PBEsol gives ordered Si$_{0.5}$Sn$_{0.5}$ (Pmna, #53) a near-Fermi-level density of states (DOS, window half-width ≈ 0.4 eV) of 0.146 states/eV per atom.